{"compound": "tetragonal tantalum silicide Ta2Si", "space_group": "I4/mcm, No. 140", "system": "freestanding NW (wire axis ∥ [001], D = 0.98 nm), wire stoichiometry Ta16Si8, 24 atoms in the 1D unit cell", "method": "DFT-r2SCAN", "remark": "partly reconstructed from the ideal cut; magnetic here, unlike the bulk, perhaps spuriously", "mean change in bond length on relaxing from the ideal cut [%]": -0.9, "largest distance between nuclei across the wire [Å]": 8.6}